First-principles data

- dissociation of adsorbed SiH2CH3 into SiHCH3* and H* on Si-terminated TaSi2(10-12): RPBE//rev-vdW-DF2 (remark: further bonds break past the saddle) activation energy from the adsorbed reactant 0.07 eV
- reaction C2H4* → 2 CH2* on Si-terminated MnP-type RhSi(011) (axes b < a < c): optB88-vdW//rev-vdW-DF2 (remark: the same calculation in rev-vdW-DF2 missed its lab check) activation energy from the adsorbed reactant 1.76 eV, transition-state energy relative to the gas-phase reactant 0.69 eV
- RhO* + * → Rh* + O* on Rh(211), with * a surface site: RPBE//rev-vdW-DF2 activation energy from the adsorbed reactant 0.63 eV
- reaction CH2NH2* → CH2NH* + H* on Si-terminated ZrSi2(021) (axes c < a < b): r2SCAN+rVV10//rev-vdW-DF2 (remark: the same calculation in rev-vdW-DF2 missed its lab check) activation energy from the adsorbed reactant 1.42 eV
- SiI2OC(CH3)(CHC(CH3)(O))(ads) → acac(ads) + SiI2(ads) on CoSi(100) (Co/Si-terminated), acac: acetylacetonate: r2SCAN+rVV10//rev-vdW-DF2 (remark: the same calculation in rev-vdW-DF2 missed its lab check; an adsorbate has partly split; the barrier may be too low, as DFT didn't follow the whole path; the slab's lower magnetic state isn't used) activation energy from the adsorbed reactant 0.69 eV
- CHCHCHCHCCCHCH(ads) → CHCHCCCHCH(ads) + C2H2(ads) on IrSi(011) with Si termination, axes b < a < c: rev-vdW-DF2 (remark: this method missed its lab check) activation energy from the adsorbed reactant 1.29 eV
- dissociation of adsorbed CCCCC into adsorbed CCC and adsorbed C2 on the Ru/Si-terminated (110) surface of CsCl-type RuSi: rev-vdW-DF2 (remark: this method missed its lab check; the surface itself rearranges) activation energy from the adsorbed reactant 1.56 eV
- the reaction SiBr2I2* → SiBrI2* + Br* on Si-terminated TiSi(210) (axes b < c < a): optB88-vdW//rev-vdW-DF2 (remark: the same calculation in rev-vdW-DF2 missed its lab check; an adsorbate has partly split; an earlier saddle may be higher; it probably has a faster way to split; the saddle is mainly another motion than the bond's breaking) activation energy from the adsorbed reactant 0.09 eV
- the reaction CH3C(CH2)CHC(CH3)CH2O* → CH3C(CH)CHC(CH3)CH2O* + H* on Ru(10-11): optB88-vdW//rev-vdW-DF2 (remark: the same calculation in rev-vdW-DF2 missed its lab check) activation energy from the adsorbed reactant 0.41 eV
- Ti(NH2)Cl4* → Ti(NH)Cl4* + H* on N/Ti-terminated TiN(100): optB88-vdW//rev-vdW-DF2 (remark: the same calculation in rev-vdW-DF2 missed its lab check) activation energy from the adsorbed reactant 1.37 eV
- dissociation of adsorbed AlH(CH3)2I into AlH(CH3)2* and I* on Al-terminated Al3Ta(110): RPBE//rev-vdW-DF2 (remark: the barrier may be too low, as DFT didn't follow the whole path) activation energy from the adsorbed reactant 0.71 eV
- reaction cyclo[CH2CHCHCHCHCH]* → C6H6* + H* on Si-terminated C54-TiSi2(111): RPBE//rev-vdW-DF2 activation energy from the adsorbed reactant 0.50 eV
- the reaction Ti(N(CH3)2)3* → Ti(N(CH3)2)2* + N(CH3)2* on Al-terminated γ-TiAl(110): optB88-vdW//rev-vdW-DF2 (remark: the same calculation in rev-vdW-DF2 missed its lab check; the program warned about an electronic state) activation energy from the adsorbed reactant 1.03 eV
- H atom transfer from adsorbed CH3NH2 to the Si-terminated (112) surface of tetragonal WSi2, leaving CH3NH*: rev-vdW-DF2 (remark: this method missed its lab check) activation energy from the adsorbed reactant 0.90 eV, transition-state energy relative to the gas-phase reactant -0.38 eV
- loss of one H atom from adsorbed CH2CHC(O)CHCHCHCH to the Ni(111) surface, leaving CH2CHC(O)CHCHCHC* and H*: RPBE//rev-vdW-DF2 (remark: close to its periodic image, so may depend on the cell's size) activation energy from the adsorbed reactant 0.65 eV
- NH3* → NH2* + H* on Al/Ir-terminated IrAl(110): rev-vdW-DF2 (remark: this method missed its lab check) activation energy from the adsorbed reactant 1.06 eV, transition-state energy relative to the gas-phase reactant 0.12 eV
- dissociation of adsorbed SiH2I2 into SiH2I* and I* on Si-terminated Mo3Si(110): optB88-vdW//rev-vdW-DF2 (remark: the same calculation in rev-vdW-DF2 missed its lab check; it probably has a faster way to split) activation energy from the adsorbed reactant 0.16 eV, transition-state energy relative to the gas-phase reactant -1.58 eV
- the reaction Al(CH3CH(CH2)CH3)2(Me-amd)* → Al(CH3CH(CH2)CH3)(Me-amd)* + CH3CH(CH2)CH3* on Al/Sc-terminated Al3Sc(111), Me-amd: N,N'-dimethylacetamidinate: rev-vdW-DF2 (remark: this method missed its lab check) activation energy from the adsorbed reactant 0.67 eV, transition-state energy relative to the gas-phase reactant -0.92 eV
- the reaction Cu(hfac)2* → Cu(hfac)* + hfac* on Al-terminated θ-CuAl2(001) precovered with 2.7 C2H5 per nm², 1.83 nm² cell, hfac: hexafluoroacetylacetonate: optB88-vdW//rev-vdW-DF2 (remark: the same calculation in rev-vdW-DF2 missed its lab check on clean surfaces' barriers; the surface itself rearranges; it may split as it lands; DFT didn't follow the whole path) activation energy from the adsorbed reactant 0.28 eV
- bond scission of adsorbed SiHCH3 that gives CH3* and SiH* on the Si-terminated (10-12) surface of NbSi2: optB88-vdW//rev-vdW-DF2 (remark: the same calculation in rev-vdW-DF2 missed its lab check) activation energy from the adsorbed reactant 1.13 eV
- dissociation of adsorbed CH3C(C)CH3 into CH3C(C)CH2* and H* on Si-terminated Mo5Si3(110): RPBE//rev-vdW-DF2 activation energy from the adsorbed reactant 1.10 eV
- the reaction BH2N(CH3)2* → BHN(CH3)2* + H* on W(110): RPBE//rev-vdW-DF2 activation energy from the adsorbed reactant 0.39 eV, transition-state energy relative to the gas-phase reactant -1.20 eV
- the reaction Mo(CH3NCH2)(N(CH3)2)3* → Mo(N(CH3)2)3* + CH3NCH2* on Mo/N-terminated β-Mo2N(001): r2SCAN+rVV10//rev-vdW-DF2 (remark: the same calculation in rev-vdW-DF2 missed its lab check) activation energy from the adsorbed reactant 0.51 eV
- CHCO(ads) → CH(ads) + CO(ads) on Ir(211): rev-vdW-DF2 (remark: this method missed its lab check) activation energy from the adsorbed reactant 0.49 eV
- AlHI2* → AlHI* + I* on Al/Ni-terminated NiAl(110): RPBE//rev-vdW-DF2 activation energy from the adsorbed reactant 0.10 eV, transition-state energy relative to the gas-phase reactant -1.16 eV
- the reaction CH2CCHC(CH2)O* → CH2CCHCCH2* + O* on Si-terminated PtSi(011) (axes b < a < c): optB88-vdW//rev-vdW-DF2 (remark: the same calculation in rev-vdW-DF2 missed its lab check) activation energy from the adsorbed reactant 1.70 eV
- CH2NC(CH3)NCH* → CHNC(CH3)NCH* + H* on Al/Co-terminated CoAl(110): r2SCAN+rVV10//rev-vdW-DF2 (remark: the same calculation in rev-vdW-DF2 missed its lab check; the slab's lower magnetic state isn't used) activation energy from the adsorbed reactant 0.22 eV
- loss of one H atom from adsorbed CCHCHCHCO to the Co(0001) surface, leaving CCHCCHCO* and H*: rev-vdW-DF2 (remark: this method missed its lab check) activation energy from the adsorbed reactant 0.58 eV
- reaction SiN(CH3)2* → N(CH3)2* + Si* on Si-terminated HfSi(210) (axes b < c < a): rev-vdW-DF2 (remark: this method missed its lab check) activation energy from the adsorbed reactant 0.82 eV
- loss of one H atom from adsorbed AlHF to the Mo(110) surface, leaving AlF* and H*: optB88-vdW//rev-vdW-DF2 (remark: the same calculation in rev-vdW-DF2 missed its lab check) activation energy from the adsorbed reactant 0.05 eV
- reaction N2* → 2 N* on Hf/N-terminated HfN(100): r2SCAN+rVV10//rev-vdW-DF2 (remark: the same calculation in rev-vdW-DF2 missed its lab check; the program warned about an electronic state; a much lower path may exist; an earlier saddle may be higher) activation energy from the adsorbed reactant 2.44 eV, transition-state energy relative to the gas-phase reactant 1.66 eV
- the reaction CH3N(CH2)CHC(CH2)O* → CH3NCHC(CH2)O* + CH2* on Ni-terminated δ-Ni2Si(100) (axes b < a < c): optB88-vdW//rev-vdW-DF2 (remark: the same calculation in rev-vdW-DF2 missed its lab check) activation energy from the adsorbed reactant 1.13 eV